Calculated properties

lanthanum aluminum germanide (La2AlGe2) (space group C2/c), (11-1) face by r2SCAN+rVV10 → E_surf 1.12 J/m^2
Fe5Al6 (space group Immm), (011) surface by DFT-r2SCAN → E_surf 1.92 J/m^2
strontium bismuth nitride (Sr3BiN) (space group Pm-3m), (211) face by DFT-r2SCAN → E_surf 0.79 J/m^2
intermetallic Co14Pd (space group P4_2/mnm), (100) face by DFT-r2SCAN → E_surf 2.27 J/m^2
Sn2BF7 (space group Pnma), (101) face by r2SCAN+rVV10 → E_surf 0.17 J/m^2
intermetallic Pd3Ag5 (space group Cmmm), (001) face by DFT-r2SCAN → E_surf 1.28 J/m^2
rubidium cadmium bromide (space group Pnma), (010) face by DFT-r2SCAN → E_surf 0.20 J/m^2
zirconium dodecaboride (space group Fm-3m), (111) face by DFT-r2SCAN → E_surf 3.00 J/m^2